Compound	Space group	Case	Theory	Remark	Result
WO2	-	atomically thin sheet	PBE	-	calculated band gap 1.46 eV
Mg3ZnSi2O8	No. 166	biaxially strained by +2.4% in the (0001) plane	PBE	-	lattice parameter along the a axis 5.942 angstrom; unit-cell edge length c 13.84 angstrom; calculated density 3.795 g cm⁻³; mean nearest-neighbour (NN) spacing 1.809 angstrom; shortest Si–X distance (X in the first shell) 1.684 angstrom; distance from silicon to the furthest atom in its first coordination sphere 1.693 angstrom
CoAu2CuSn4	P2/m	-0.75% uniaxial strain along [001]	PBEsol	-	average volume per atom 19.5 A^3/atom
TiTa	No. 65	uniaxial strain ε = +2.4% along [100]	EAM (force field)	without LO-TO splitting	top zone-centre optical mode 239 cm-1